## As₂CdP₂PbSr₄ in Pm
optB88-vdW results
hole conductivity effective mass (directional harmonic mean): 0.274 m0

## BaH₆Mg₂ in P4/mmm
PBEsol results
remark: doubtful
hole conductivity effective mass (directional harmonic mean): 0.626 m0

## AsCd₂O₆Y in R3
r²SCAN results
hole conductivity effective mass (directional harmonic mean): 2.797 m0

## CaGeTe₂ in R3̄m
LDA results
hole conductivity effective mass (directional harmonic mean): 0.536 m0
Voigt–Reuss–Hill shear modulus: 32.99 GPa
aggregate Young's modulus Y (VRH): 81.18 GPa
elastic stiffness coefficient c11: 89.57 GPa
elastic stiffness coefficient c12: 20.94 GPa

## Pb7Se5Te2 in R-3m
optB88-vdW results
remark: doubtful
hole conductivity effective mass (directional harmonic mean): 0.147 m0

## TiZr2S3Se3 in P3m1
r2SCAN+D3(BJ) results
hole conductivity effective mass (directional harmonic mean): 0.227 m0

## BiO₄Sb in Cmc2₁
TASK results
hole conductivity effective mass (directional harmonic mean): 1.788 m0

## AgRbS₂Zn in C2/c
BEEF-vdW results
hole conductivity effective mass (directional harmonic mean): 0.407 m0

## ZnAlAsS in R3m
LDA results
hole conductivity effective mass (directional harmonic mean): 0.259 m0

## Ag₃NaS₄Ti in P4̄3m
LDA results
hole conductivity effective mass (directional harmonic mean): 0.685 m0

## F₃Li₂Na in Immm
PBEsol results
remark: doubtful
hole conductivity effective mass (directional harmonic mean): 2.327 m0

## Ba₄ClI₄Sb in Immm
r²SCAN results
hole conductivity effective mass (directional harmonic mean): 0.742 m0
largest normal-mode wavenumber at the simulation cell's Brillouin-zone center: 127.6 cm⁻¹

## ordered Mg₁.₅Hg₀.₅MnSe₃ in P3m1
PBEsol results
remark: not the ground state
hole conductivity effective mass (directional harmonic mean): 0.479 m0

## CaGa₂Se₂Te₂ in C2
PBEsol results
hole conductivity effective mass (directional harmonic mean): 1.060 m0
Voigt–Reuss–Hill shear modulus: 9.36 GPa
aggregate Young's modulus Y (VRH): 23.71 GPa
polycrystalline Poisson's ratio ν (Hill average): 0.267
polycrystalline P-wave velocity: 2.456 km s⁻¹

## Mg3ZnSn2O8 in P-3m1
SCAN+rVV10 results
remark: doubtful
hole conductivity effective mass (directional harmonic mean): 1.599 m0

## ordered AlP₀.₄Sb₀.₆ in I4̄m2
r²SCAN results
hole conductivity effective mass (directional harmonic mean): 0.253 m0